[transition-state theory on optB88-vdW//r2SCAN+rVV10] pristine Cu(111), tricarbonyl(trimethylenemethane)ruthenium adsorbed on a full inhibitor layer of diethyl sulfide (bound by Et2S → C4H9S* + ½ H2; 2.7 per nm²), 1.48 nm² supercell, gas pressure 10 Pa (remark: not checked against measurements; with estimated vibrations): log10 of the fractional coverage of physisorbed or chemisorbed intact molecules in equilibrium with the gas at 250 °C, not counting reactions = -9.6
[DFT-r2SCAN] interstitial Cl in non-crystalline Ga-Zn oxide of metal ratio Ga:Zn = 1:1, at a site where it rests at charge -1 as a chloride ion, with Cl bonded to Zn at 2.49 Å, Zn at 2.54 Å, Zn at 2.54 Å, Zn at 2.66 Å, Fermi level at the conduction band minimum, against ½Cl2 (remark: a learned potential made the glass; not checked against measurements; one site in one model; includes a lasting rearrangement of the glass): E^f (q = -1) = -1.11 eV
[B3LYP-D4/C-PCM with no outer waters] aqueous [B(HO2)(OH)2], trigonal planar, singlet, ligand bound by 1 O, protonated at O; ligand, in any protonation state: peroxide: harmonic frequency of the highest-energy normal mode = 3803 1/cm
[HSE06 on r2SCAN geometries] GaAs (F-43m) with Se on 6.25% of the As sites (1.4×10²¹ cm⁻³), periodic array of neutral dopants, at the undoped r2SCAN lattice, no spin-orbit coupling (remark: this method missed its lab check): theoretical Eg(charged) − Eg(neutral) for the undoped host with as many extra electrons in jellium = -0.014 eV
[PBEsol + Landauer transport] bcc Mo(110) / 7 atomic planes of Ta-terminated rock-salt TaN(111) / fcc Cu(111) junction, stack listed bottom to top, 10:9:12 surface unit cells, maximum strain 3.8%, twist between close-packed rows of successive crystals 0° then 29° (remark: the same calculation in r2SCAN missed its lab check on sharp joins of pure metals; an idealized interface; a lower structure may exist): specific resistance = 2.81 fΩ m², mean electron reflection probability for incidence from the lower Mo = 77.3 %, mean electron reflectivity seen from the upper Cu = 75.5 %, area-normalized Landauer conductance = 0.2721 ×10¹⁵ S/m²
[rev-vdW-DF2] adsorbed aluminum cluster of 3 atoms on clean GaN(10-10), lowest-energy structure found, unreacted with the surface (remark: the same calculation in r2SCAN+rVV10 missed its lab check): island binding energy per atom with respect to well-separated adatoms (> 0 if bound) = 0.38 eV, detachment energy of one atom to an isolated adatom = 0.54 eV, formation energy per metal atom (reference: bulk metal) = 0.07 eV, average energy per atom needed to remove all atoms of the cluster from the surface to vacuum as free atoms = 3.28 eV
[r2SCAN+rVV10] wurtzite GaN with Mg on 33.3% of the cation sites and Ta on 16.7% of the cation sites, stress-free, one quasi-random Ga24Mg16Ta8N48 cell: mean in-plane Born effective charge of N (plane normal to c) = -2.63 e, average cc component of the Born effective charge tensor of N = -2.81 e
[rev-vdW-DF2 on r2SCAN+rVV10 geometries] single Li atom on freestanding pristine monolayer 1T-HfSe2 (remark: not checked against measurements; may not be converged): Eb for penetration through the sheet, from the landing site = 2.97 eV
[ωB97M-V//ωB97X-D3(BJ)] dissociative ionization channel e⁻ + InH3(OH2)(g) → InH3⁺(g, loosely bound fragments) + H2O(g) + 2 e⁻ (remark: not checked against measurements): reaction threshold energy from thermochemistry at 0 K = 10.08 eV
[transition-state theory on rev-vdW-DF2//r2SCAN+rVV10] amorphous SiO2 surface bearing 4.1 OH groups per nm², reaction APTES → C9H22NO3Si* + H* (by N-H scission, opening one of the surface's Si-O bonds; APTES = (3-aminopropyl)triethoxysilane), 1.45 nm² supercell, gas pressure 10 Pa (remark: this method missed its lab check on sticking probabilities; a lower path may exist; one patch of a glass that a learned potential made; the slab has a lower form; with estimated vibrations): log10(k/s⁻¹) from the adsorbed state at 250 °C = 0.7
[r2SCAN on r2SCAN+rVV10 geometries] organosilicate glass (SiCOH) with CH2 as a quarter of its bridges (modelled as Si32C16O48H32), reaction Si-C + HF → Si-F + H-C of one molecule with one Si-C bond, at one 1.85 Å bond picked as typical, with the attacked Si bonded to 2 O and 2 C, and the leaving C to 2 H and 2 Si at angles of 105°, 109° and 118° to the bond (remark: barely checked against measurements; the glass is a bond-switching model; probably about 0.2 eV too low, to judge by coupled cluster on molecules): ETS (vs. free gas + empty glass) = 1.64 eV, ΔE‡ relative to the molecule's lowest minimum beside the bond = 2.05 eV
[binary-encounter-Bethe (BEB) theory on Hartree-Fock orbitals with an ωB97M-V threshold] gaseous Hf(OMe)4(NHMe2), name: (dimethylamine)tetramethoxohafnium (remark: not checked against measurements; Hartree-Fock's electronic state may differ from DFT's): total electron-impact ionization cross section at 70 eV = 29.5 Å², total electron-impact ionization cross section at 100 eV = 29.4 Å², total electron-impact ionization cross section at 200 eV = 24.2 Å², total electron-impact ionization cross section at 500 eV = 14.6 Å², total electron-impact ionization cross section at 1000 eV = 8.92 Å²
[r2SCAN+rVV10] Si(111), with one Cl on each top Si atom, etch step (*Si)SiCl3 + *Si-Cl → *Si-*Si + SiCl4(g), where the two that stay were already bonded before the step (SiCl4 leaving, with a neighbour's Cl; once the site has reacted with 2 HCl), 1.15 nm² cell (remark: this method missed its lab check on barriers; a better way to the gas may need less; includes the strain of a crowded layer): Ea,overall (largest rise from any state to a later one, incl. desorption) = 0.56 eV
[scalar-relativistic LDA] C–N pair (neutral atoms, isolated), vs. Ecm, classical scattering on the repulsive part of V(r), lowest state found (remark: not checked against measurements): diffusion cross section at 100 eV = 1.12 Å², diffusion cross section at 300 eV = 0.573 Å², diffusion cross section at 1000 eV = 0.203 Å², diffusion cross section at 3000 eV = 0.0662 Å²
[HSE06 at r2SCAN's lattice] monoclinic HfO2 (P2_1/c, no. 14), niobium–hydrogen complex (Nb_Hf–H_i), charge state 0, C1 symmetry: H-Nb bond distance at the defect site = 1.690 Å
[r2SCAN on HSE06 geometries] hexagonal La2O3, missing oxygen atom, charge -2, spin 1, on the O site with 4 La at a mean 2.39 Å, about C3v symmetry, nucleus: O with 4 La at 2.35 to 2.48 Å, 7.78 Å from the atom with the most spin: ¹⁷O CQ = -0.50 MHz, Voronoi spin population of the atom = -0.003 electrons
[harmonic transition-state theory on rev-vdW-DF2] reaction CH3C(C)CHC(CH2)CH3* + O* → CH3C(C)CHC(CH)CH3* + OH* on the Ru(0001) surface (remark: this method missed its lab check on barriers): log₁₀(k1/s⁻¹), forward step, per site with θ = 1 for each adsorbed reactant, T = 200 °C = -1.6, log₁₀(k1/s⁻¹), forward step, per site with θ = 1 for each adsorbed reactant, T = 300 °C = 1.0, log₁₀(k1/s⁻¹), forward step, per site with θ = 1 for each adsorbed reactant, T = 400 °C = 2.9, lg(k_rev/s⁻¹) at 300 °C, site-normalised, unit coverages = 2.2
[HISS] an O vacancy with added H near the interface of amorphous SiO2 on amorphous InGaZnO4 (model 2), 1.7 Å into the amorphous SiO2 from interface 1 (remark: one site in one model; a nearby site is lower; a lower state of another sort isn't counted; includes a wider rearrangement of the stack; the passivant doesn't stay bonded at the defect; not checked against measurements): energy released on binding a free H atom, with the defect in charge state +1 both before and after = 3.29 eV
[r2SCAN+rVV10] Ge(110) surface with all other sites capped by H, band of the symmetric P-H stretch of PH2 bonded to Ge (one mode per cell) at the reacting site after the step PH3(g) → PH2* + H* (at two bonded surface atoms (bare Ge and bare Ge)), simulation cell of 1.4 nm² (remark: the product may have lower forms): harmonic vibrational frequency = 2371 1/cm, fundamental frequency in the Morse oscillator model = 2280 1/cm, harmonic wavenumber ν̃ of the deuterated analogue (D instead of H) = 1701 1/cm
[rev-vdW-DF2] dissociation of adsorbed SiOH into adsorbed OH and Si on Mo(110): O-Si separation at the saddle point for the dissociating bond = 2.38 Å, imaginary frequency of the transition state (magnitude, rigid slab) = 139 1/cm, net charge on the adsorbate at the saddle point (Bader partitioning) = -0.62 e, zero-point energy correction to the forward activation energy = -0.02 eV
[r2SCAN+rVV10] polar orthorhombic (Pca21) HfO2 with Mg on 9.38% of the cation sites and compensating vacancies on 4.69% of the O sites, stress-free, one quasi-random Hf29Mg3O61 cell: cell volume per cation = 32.87 Å3, mean polar shift of the anions from ideal fluorite positions = 0.232 Å
[LAK on r2SCAN geometries] low-density non-crystalline InGaZnO4 (mass density 5.53 g/cm³), O atom (bonded to 1 Ga and 3 Zn at 1.84 to 2.14 Å), defect-free, melt-quenched sample 4 (remark: such values missed their lab check; a learned potential made the glass): ¹⁷O quadrupole coupling C_Q (eQV_zz/h) = -4.08 MHz
[transition-state theory on rev-vdW-DF2//r2SCAN+rVV10 (no better than guessing on published processes)] pristine Ru(0001) compared to a-SiO2 with a surface OH density of 4.1 per nm², initial uptake of RuO4 with no inhibitor, precursor gas at 10 Pa (remark: this method missed its lab check on sticking probabilities; first steps on ideal surfaces, not a film's selectivity; one patch of a glass that a learned potential made; the limits are for a further step that takes 1 s or no time; the slab has a lower form; this approach missed its lab check on selectivity; uptake on Ru(0001) may be too high): lower bound on the uptake rate on Ru(0001) relative to that on SiO2 at 150 °C, as log10 = 12.2, lower bound on the uptake rate on Ru(0001) relative to that on SiO2 at 250 °C, as log10 = 10.7, lower bound on the uptake rate on Ru(0001) relative to that on SiO2 at 350 °C, as log10 = 9.6, upper end of the range of log10(rate on Ru(0001) / rate on SiO2) for uptake at 150 °C = 24.7, upper end of the range of log10(rate on Ru(0001) / rate on SiO2) for uptake at 250 °C = 23.1, upper end of the range of log10(rate on Ru(0001) / rate on SiO2) for uptake at 350 °C = 21.9
[RPBE on rescaled rev-vdW-DF2 geometries] single In dopant replacing a host atom 4.5 Å under the Pd(111) surface (remark: the same calculation in rev-vdW-DF2 missed its lab check on pure metals): E_subst for In replacing Pd, with μ(In) = E(InH3, gas) − (3/2)E(H2, gas) and μ(Pd) = E(solid Pd) per atom = -3.60 eV